Cu19O20 in P-1, no. 2 was studied in r2SCAN+U+rVV10, where its density equals 6.24 g/cm³, its energy above competing phases equals 33 meV/atom and its states at Fermi level equals 0.06 per eV per atom.
Within r2SCAN+rVV10, CuGeSbTe in P3m1, no. 156 is found to have a density of 5.98 g/cm³, an energy above competing phases of 55 meV/atom, a cohesive energy of 3.38 eV/atom and a states at Fermi level of 0.22 per eV per atom.
Within DFT-r2SCAN, HoMoO4Cl in C2/m, no. 12 is found to have a density of 5.03 g/cm³ and an energy above competing phases of -35 meV/atom.
Within DFT-r2SCAN, Ba2Mg2Zn2B3As4N3 in P-1, no. 2 is found to have a density of 4.37 g/cm³, an energy above competing phases of 49 meV/atom and a cohesive energy of 4.52 eV/atom.
Zr15SbO7N17 in P1, no. 1 was studied in DFT-r2SCAN, where its density equals 5.85 g/cm³, its energy above competing phases equals 50 meV/atom and its cohesive energy equals 6.89 eV/atom.
Ba11PbBi8W4O36 in P1, no. 1 was studied in DFT-r2SCAN, where its density equals 7.89 g/cm³ and its cohesive energy equals 5.29 eV/atom.
Within DFT-r2SCAN, K2NaSc9In6Se18 in Cmcm, no. 63 is found to have a density of 4.75 g/cm³, an energy above competing phases of 33 meV/atom and a cohesive energy of 4.27 eV/atom.
When Li2MoO4 (R-3) is measured, the density is 3.03 g/cm³ (single crystal). lithium orthomolybdate (Li2MoO4) in I-42d, no. 122 was studied in DFT-r2SCAN, where its density equals 3.31 g/cm³, its energy above competing phases equals 16 meV/atom and its cohesive energy equals 5.18 eV/atom.
RhCuAl2 in Fm-3m, no. 225 was studied in DFT-r2SCAN, where its density equals 6.96 g/cm³, its energy above competing phases equals 80 meV/atom, its cohesive energy equals 4.80 eV/atom and its states at Fermi level equals 0.33 per eV per atom.
Na3LaAs2 in P-3m1 was studied in DFT-r2SCAN, where its density equals 4.13 g/cm³, its energy above competing phases equals 57 meV/atom and its cohesive energy equals 3.07 eV/atom.
Within DFT-r2SCAN, ScNi4P3 in P4/mmm is found to have a density of 6.21 g/cm³, an energy above competing phases of 22 meV/atom, a cohesive energy of 4.93 eV/atom and a states at Fermi level of 0.55 per eV per atom.
Within DFT-r2SCAN, HfGeSi in Cmcm, no. 63 is found to have a density of 9.09 g/cm³, an energy above competing phases of 52 meV/atom, a cohesive energy of 5.49 eV/atom and a states at Fermi level of 0.21 per eV per atom.
TlIn16Se7S16 in Pmm2, no. 25 (no spin) was studied in HSEsol, where its density equals 4.30 g/cm³.
BaMg30B42 in P-62m, no. 189 was studied in DFT-r2SCAN, where its density equals 2.46 g/cm³, its energy above competing phases equals 37 meV/atom, its cohesive energy equals 4.44 eV/atom and its states at Fermi level equals 0.27 per eV per atom.
Within DFT-r2SCAN, MgPd2Pb in I4/mmm, no. 139 is found to have a density of 10.38 g/cm³, an energy above competing phases of 45 meV/atom, a cohesive energy of 3.64 eV/atom and a states at Fermi level of 0.34 per eV per atom.
Within r2SCAN+rVV10, Mg2Al2Se5 in R-3m is found to have a density of 3.96 g/cm³, an energy above competing phases of 16 meV/atom and a cohesive energy of 3.94 eV/atom.
InAlSb2 in P-4m2, no. 115 was studied in r2SCAN+rVV10, where its density equals 5.04 g/cm³, its energy above competing phases equals 8 meV/atom and its cohesive energy equals 3.21 eV/atom.
AlTi15O32 in Cm, no. 8 was studied in r2SCAN+U, where its density equals 3.82 g/cm³ and its energy above competing phases equals 29 meV/atom.
Within DFT-r2SCAN, InSn4Te2 in R-3m, no. 166 is found to have a density of 5.65 g/cm³, an energy above competing phases of 41 meV/atom, a cohesive energy of 3.03 eV/atom and a states at Fermi level of 0.03 per eV per atom.
Within DFT-r2SCAN, Nb6Ni16Si7 G phase is found to have a density of 8.07 g/cm³, an energy above competing phases of -61 meV/atom, a cohesive energy of 5.64 eV/atom and a states at Fermi level of 0.63 per eV per atom.
Within DFT-r2SCAN, WCrCo2B2 in Pmn2_1, no. 31 is found to have a density of 10.76 g/cm³, an energy above competing phases of 44 meV/atom, a cohesive energy of 5.83 eV/atom and a states at Fermi level of 0.53 per eV per atom.
Within DFT-PBEsol, CaNi12Ge3As4 in P-6, no. 174 is found to have a density of 7.71 g/cm³, an energy above competing phases of 67 meV/atom and a states at Fermi level of 0.42 per eV per atom.
CuTaO3 in C2/m, no. 12 was studied in DFT-r2SCAN, where its density equals 7.07 g/cm³, its energy above competing phases equals 42 meV/atom and its cohesive energy equals 6.35 eV/atom.
Within DFT-r2SCAN, Ge10Si3O26 in P42/mnm is found to have a density of 5.83 g/cm³ and a cohesive energy of 5.30 eV/atom.